Computed values

[r2SCAN+rVV10] SrYF5 in C2/c: crystallographic density D_x = 4.82 g cm⁻³, decomposition energy ΔE_d (compound minus competing phases) = 19 meV/atom, E_coh per atom = 5.97 eV per atom
[a calculation of effective masses (r2SCAN on HSE06's structure, without spin-orbit coupling)] Al4C4Si in P63mc: average hole effective mass = 2.43 m_e, smallest principal effective mass of holes = 1.70 m_e, m_h* along the heaviest direction = 16.91 m_e, hole density-of-states effective mass = 5.26 m_e, energy separation to the next band at the valence band maximum = 0.00 eV, minimum splitting between the top two valence bands near the VBM = 0.00 eV
[G0W0 from r2SCAN] Ruddlesden-Popper barium orthostannate: calculated smallest vertical QP gap minus fundamental QP gap (G₀W₀ without e–h interaction) = 0.37 eV
[r2SCAN+rVV10] BRuSr in P4/nmm: shear modulus of elasticity = 24 GPa, Young modulus = 60 GPa
[r2SCAN+rVV10] AgTaWO6 in Ima2: crystallographic density D_x = 6.86 g cm⁻³, decomposition energy ΔE_d (compound minus competing phases) = 63 meV/atom, E_coh per atom = 6.35 eV per atom
[the study of adsorption in HSE06 (starting from r2SCAN's structures)] AlCdLa3S7 (10-10) surface in P63: ΔE_ads(CO) at the HSE06 level = -0.33 eV
[r2SCAN+rVV10] ullmannite-type IrSbSe: crystallographic density D_x = 10.92 g cm⁻³, decomposition energy ΔE_d (compound minus competing phases) = -129 meV/atom, E_coh per atom = 4.92 eV per atom [lab value: density 11.04 g/cm³ (pyrite type, 298 K, ordered, X-ray density)]
[r2SCAN+U] NaCu3O2 in Ibam: ΔE_f = -0.9 eV per atom
[r²SCAN] AgMoO2(AsO4) in P212121, (011) surface: surface energy σ = 0.4 J/m^2
[r2SCAN+rVV10] Ca2O8V3 (31-1) surface in C2/m: surface energy σ = 0.8 J/m^2
[HSE06] As2GeTe4 in R-3m: calculated lowest direct bandgap = 0.72 eV, calculated electronic band gap E_g with SOC included = 0.31 eV
[HSE06] BiIn27P26 in F-43m: calculated VBM–CBM gap = 1.2 eV
[RPBE] Pt4Sb4Zr3 (102) surface in I-42m, slab: large: RPBE E_ad(CO) = -1.215 eV
[r²SCAN] In2Te in P-3m1, (02-21) surface: WF = 3.8 eV
[r²SCAN] AlCuOS in P4/nmm: magnetization M = 0.0 μ_B/atom
[r²SCAN] GaMnNd2O6 (111) surface in P21/c: surface energy σ = 1.2 J/m^2
[r2SCAN+U] Ca8Fe8La8O48RuSn7 in P1: shear modulus of elasticity = 80 GPa, Young modulus = 208 GPa
[a hydrogen-like model (on r2SCAN's band mass)] Ba2CaO3 in P-3m1, interstitial Ag (remark: a hydrogen-like estimate): donor ionization energy = 0.01 eV
[HSE06] BaSrLaBiO6 in P-1: calculated VBM–CBM gap = 3.5 eV
[r2SCAN+rVV10] O14S4Te in P21/c: shear modulus of elasticity = 16 GPa, Young modulus = 38 GPa
[r²SCAN] Co6FeMn in Amm2: elongation of the Wulff shape = 1.02, ECS flatness = 1, area-averaged γ of the equilibrium crystal shape (ECS) = 2.518 J/m^2, formation energy of a 5-nanometer particle = 0.117 eV per atom, sphericity Ψ of the equilibrium particle shape = 0.96
[r2SCAN+rVV10] BaBi2Zn in I4/mmm: volume per atom = 32 Å^3/atom
[r²SCAN] Co6FeMn5 in Cmmm: volume per atom = 11 Å^3/atom
[r2SCAN+rVV10] CaMgTe2O8 in P2/c: shear modulus of elasticity = 51 GPa, Young modulus = 131 GPa